Computed values

We ran r²SCAN+rVV10 on C12H8FeMoN2O4 (P2_1/m) and found that its V/N is 10 A^3/atom. We ran DFT-r2SCAN on Au4SnSb (P1) and found that its V/N is 22 A^3/atom. When Hf3Pd4In (P4/mmm) is calculated with DFT-r2SCAN, the V/N is 18 A^3/atom. When baylissite (K2Mg(CO3)2·4H2O) is calculated with r²SCAN+rVV10, the V/N is 10 A^3/atom. When Y5AgSe4 (C2/m) is calculated with DFT-r2SCAN, the V/N is 24 A^3/atom. We ran DFT-r2SCAN on FeNi12In3 (P4/mmm) and found that its V/N is 12 A^3/atom. When SrRu2SiP (I4mm) is calculated with DFT-r2SCAN, the V/N is 18 A^3/atom. When YRuCuSi2 (I-4m2) is calculated with DFT-r2SCAN, the V/N is 16 A^3/atom. We ran DFT-r2SCAN on K3Nd2HoO6 (C2/m) and found that its V/N is 17 A^3/atom. When Li4PbCu3F12 (Im-3) is calculated with DFT-r2SCAN, the V/N is 10 A^3/atom. When TiTa2Se4 (C2/m) is calculated with DFT-r2SCAN, the V/N is 20 A^3/atom. When Ba2Mg6Ga3 (P-62m) is calculated with DFT-r2SCAN, the V/N is 28 A^3/atom.